Simulation summary

crystal  space group  case  method  remark  result  observed
ordered Al1.5Ga0.5S3  R3, #146  -  WC  -  mean electron mass 0.68 m_e  -
AuK5As2  P63/mmc, #194  ε_biax = +0.8% in the (10-10) plane  PBEsol  -  energy relative to the unstrained cell 0.483 meV/atom; mean in-plane stress, positive in tension 0.311 GPa  -
SbBr3  C2/m, #12  uniaxially strained by -1.6% along [100]  PBE+D3(BJ)  -  lattice constant a 6.868 Å; lattice constant b 12.17 Å; lattice constant c 6.809 Å; density 4.468 g/cm³; mean distance to the nearest neighbour 2.823 Å; shortest distance from Sb to its first shell of neighbours 2.820 Å  unstrained SbBr3 (phase not stated): density 4.35 g/cm³ (298 K)
NbAlAs2Cl2  P2/m, #10  -  PBE+D3(BJ)  -  lattice constant a 6.080 Å; lattice constant b 3.011 Å; lattice constant c 6.649 Å; density 4.690 g/cm³; mean distance to the nearest neighbour 2.533 Å; β of the conventional cell 97.81 °  -
MoSnN2Br2  P-6m2, #187  -  WC  doubtful  density of states within about 0.2 eV of the Fermi level 0.213 states/eV per atom; largest spin moment on one atom 1.105 μB  -
klockmannite CuSe  -  uniaxially strained by +0.8% along [0001]  optB88-vdW  -  density of states within about 0.4 eV of the Fermi level 0.329 states/eV per atom  -
GeSc4Te7  P-3m1  -  r²SCAN  -  mean electron mass 0.65 m_e  -
TiSnBa2O6  P4/mmm, #123  ε_biax = -3% in the (001) plane  PBE  doubtful  mean electron mass 0.65 m_e  -